{"compound": "(0001) face of beta-Si3N4 bearing 6.0 NH2 and 6.0 NH species per square nanometre", "system": "Si atom (in H8NSi3; bonded to 2 H and N, and to N of the surface) of the adsorbed product of the step N-H* + SiH3(NSi2H6) → N-SiH2(NSi2H6)* + H2, coverage 0.67 per nm²", "method": "r2SCAN ΔSCF on r2SCAN+rVV10 geometries", "remark": "its lab check passed, but had no case like this; the product may have lower forms", "Si 2p3/2 core-level binding energy (CLBE, from the surface's pre-adsorption vacuum level, aligned to one measured peak) [eV]": 105.37, "Si 2p3/2 chemical shift referenced to the substrate's own Si 2p3/2 line [eV]": 0.70, "initial-state contribution to the substrate-referenced silicon 2p3/2 binding-energy shift [eV]": 0.28, "relaxation contribution to the Si 2p3/2 chemical shift with respect to the substrate peak [eV]": 0.42}
{"compound": "uncovered (100) face of Si0.5Ge0.5, reconstructed into asymmetric dimers with primitive (2×2) periodicity", "system": "surface Si atom (bonded to 3 Si and Ge, and to Ru of the adsorbate; 1.7 Å below the adsorbate-free surface's top heavy atom) beside intact adsorbed Ru(EtCp)2, coverage 0.82 per nm²", "method": "r2SCAN ΔSCF on r2SCAN+rVV10 geometries", "remark": "its lab check passed, but had no case like this; one random arrangement of the alloy; partly dissociated, with a bond stretched by over 18%", "Si 2p3/2 core-level binding energy (CLBE, from the surface's pre-adsorption vacuum level, aligned to one measured peak) [eV]": 104.32, "Si 2p3/2 chemical shift referenced to the substrate's own Si 2p3/2 line [eV]": 0.11, "initial-state contribution to the substrate-referenced silicon 2p3/2 binding-energy shift [eV]": 0.07, "relaxation contribution to the Si 2p3/2 chemical shift with respect to the substrate peak [eV]": 0.04}
{"compound": "bare CoSi2(111), ending in a Si-Co-Si trilayer", "system": "surface Si atom (bonded to 3 Co and 2 Si, and to Cl of the adsorbate; level with the adsorbate-free surface's top heavy atom; one of 2 alike) beside intact adsorbed MoCl5, coverage 0.91 per nm²", "method": "r2SCAN ΔSCF on r2SCAN+rVV10 geometries", "remark": "its lab check passed, but had no case like this; at best metastable, as a reacted form is lower", "Si 2p3/2 binding energy (referenced to the Fermi level, calibrated to one measured line) [eV]": 99.15, "Si 2p3/2 chemical shift referenced to the substrate's own Si 2p3/2 line [eV]": -0.24, "initial-state contribution to the substrate-referenced silicon 2p3/2 binding-energy shift [eV]": 0.04, "relaxation contribution to the Si 2p3/2 chemical shift with respect to the substrate peak [eV]": -0.28}
{"compound": "2×1-reconstructed Si(100) slab with both atoms of every dimer singly F-terminated", "system": "surface Si atom (bonded to F and 3 Si, and to N of the adsorbate; 1.2 Å below the adsorbate-free surface's top heavy atom) beside intact adsorbed HfCp(NMe2)3, coverage 0.85 per nm²", "method": "PBEsol ΔSCF on r2SCAN+rVV10 geometries", "remark": "its lab check passed, but had no case like this; partly dissociated, with a bond stretched by over 18%; at best metastable, as a reacted form is lower", "Si 2p3/2 core-level binding energy (CLBE, from the surface's pre-adsorption vacuum level, aligned to one measured peak) [eV]": 106.69, "Si 2p3/2 chemical shift referenced to the substrate's own Si 2p3/2 line [eV]": 1.06}